Simulation summary

## tetragonal rutile O2Sn, vanadium-on-tin substitution, net magnetization 1 μB (q = +2), 0 μB (q = +1)
HISS + one-dimensional multiphonon theory with HSE06 coupling results
remark: such values missed their lab check badly, and real capture can be far faster
direct non-radiative multiphonon capture cross-section for holes at 300 K, defect initially in charge state +1: 1.6e-18 cm²